Calculated properties

According to r²SCAN molecular dynamics, one impact of a neutral 50 eV Ar atom on fluorinated monoclinic HfO2(-111), with 18.3 F per nm², after adding 6.1 HF per nm² (incident along the normal, on a line that passes 1.12 Å from H 2.2 Å below the top and 0.58 Å from O 2.9 Å below the top, slab at 0 K, depths below the host's highest atom, negative above it) (remark: the total energy wasn't well conserved; one trajectory, not a mean) has a gain in potential energy (at 269.9 fs) of 16.57 eV.
At the RPBE//r²SCAN+rVV10 level, the reaction O-Mn(iPr-amd)* + H2 → O-MnH* + HiPr-amd (co-reactant's ligand exchange; following O-H* + Mn(iPr-amd)2 → O-Mn(iPr-amd)* + HiPr-amd; the grafted Mn is bonded to one O and one OH of the surface; iPr-amd = N,N'-diisopropylacetamidinato) on α-cristobalite SiO2(101) with 4.9 single silanols per nm² (1.63 nm² cell) (remark: not checked against measurements) shows an adsorption energy before reaction (negative if bound) of 0.04 eV, a reaction energy (from the separated reactants to the separated products) of 0.55 eV, a reaction energy (from the separated reactants to the adsorbed products, before desorption) of 0.15 eV and a desorption energy of the gaseous product of 0.40 eV.
At the binary-encounter-Bethe (BEB) theory on G0W0 levels//ωB97X-D3(BJ) level, gaseous WCp2H2 (name: bis(cyclopentadienyl)dihydridotungsten) (remark: not checked against measurements) shows a total electron-impact ionization cross section at 8 eV of 0.790 Å², a total electron-impact ionization cross section at 10 eV of 1.94 Å², a total electron-impact ionization cross section at 12 eV of 4.39 Å², a total electron-impact ionization cross section at 15 eV of 8.45 Å², a total electron-impact ionization cross section at 20 eV of 15.4 Å² and a total electron-impact ionization cross section at 30 eV of 24.9 Å².
According to DFT (r2SCAN), O diffusion along the Σ11 (332)[1-10] symmetric tilt grain boundary in fcc Cu (remark: this method missed its lab check) has an energy of the substitutional O above the most stable state of O there of 0.37 eV and an energy of the interstitial O above the most stable state of O there of 0.00 eV.
According to RPBE//r²SCAN+rVV10, the ligand transfer F* + TiCl4 → Cl* + TiFCl3, which hands Cl to a top Al atom (originally bonded to 5 F; already with 1 Cl in place of as many F) on α-AlF3(01-12) at the pentacoordinated surface site (1.92 nm² cell) (remark: not checked against measurements) has an adsorption energy before reaction (negative if bound) of 0.07 eV.
At the HSE06+rVV10 on r²SCAN+rVV10 geometries level, Cd adatom on a free-standing GaS monolayer containing a single top-layer S vacancy (where it lands from above, in a periodic sheet of 63 atoms) shows a highest filled level relative to the vacuum (on the atom's side) of -5.79 eV and a lowest empty level relative to the vacuum (on the atom's side) of -3.88 eV.
According to r²SCAN+rVV10, O diffusion along the coherent interface of Cu(111) with two sheets of h-BN (matched at 1:1 surface cells, rotated by 0°, BN strained by 0.7% and 0.7%) (remark: the same calculation in r2SCAN missed its lab check; an idealized interface) has a segregation energy from its most stable site in bulk Cu (negative if bound) of -2.00 eV.
According to RPBE on rescaled r²SCAN geometries, the Ti-O pair (Ti on Rh's site and interstitial O) in Rh in Fm-3m (108-site supercell, 4.18 Å apart, sharing 1 host neighbour, O beside 4 Rh) (remark: not checked against measurements; the interaction reaches far, so further shells and periodic images may matter) has a binding energy (positive if they attract) of 0.086 eV.
At the HSE06 on r²SCAN geometries level, an O atom (bonded to 3 In and 1 Zn; 3.10 Å from the defect) at interstitial H (charge -1; as a hydroxyl; nearest metals Zn at 2.6 Å, In at 2.6 Å, In at 2.7 Å, In at 2.8 Å and In at 2.8 Å) in a-InZnO (In:Zn = 5:1) (remark: such values missed their lab check; a learned potential made the glass; it may ionize in a larger cell; metals trap two of the electrons, and in HSE06 such forms are almost never as stable as charge +1; includes a lasting rearrangement of the glass) shows a quadrupole coupling C_Q of ¹⁷O of 3.03 MHz.
At the DFT (r2SCAN) level, a Ga atom (bonded to 4 O at 1.81 to 1.92 Å) (the lower in coupling of 2 such) in amorphous InGaZnO_x (In/Ga/Zn molar ratio 1/4/1) (defect-free, quenched sample 3) (remark: such values missed their lab check; a learned potential made the glass) shows a quadrupole coupling C_Q of ⁷¹Ga of -19.6 MHz and a field-gradient asymmetry η of 0.69.
According to r²SCAN on r²SCAN+rVV10 geometries, a C atom (bonded to 3 H and C) of intact adsorbed Pt(MeCp)Me3 on pristine GaN(10-10) (coverage 1.01 per nm²) (remark: partly dissociated, with a bond stretched by over 18%; at best metastable, as a reacted form is lower) has a Bader charge of C (ground state) of -0.01 e, a Bader charge of C (with the core hole, counting its charge) of -1.16 e and an adsorbate's gain of Bader electrons with the core hole (which overstates the charge transfer) of 0.18.
According to rev-vdW-DF2, outward diffusion of O at the Si-terminated PtSi(011) surface (axes b < a < c, 1.3 O atoms/nm², from its most stable site 2.37 to 4.73 Å deep to that up to 2.37 Å deep) (remark: not checked against measurements) has an overall barrier (without zero-point energy) of 0.66 eV, a zero-point correction to the barrier of -0.03 eV and a rate prefactor (300 °C) of 6.7e+12 s⁻¹.